Computed values

Task: estimate the r2SCAN result for zircon-type yttrium orthoarsenate in I4_1/amd, #141.
Answer: E_above_hull 0.0 meV per atom, cohesive energy (E_coh) 5.68 eV per atom and crystal density 4.81 g/cc
In experiments on it, the density is 4.87 g/cm³ (chernovite).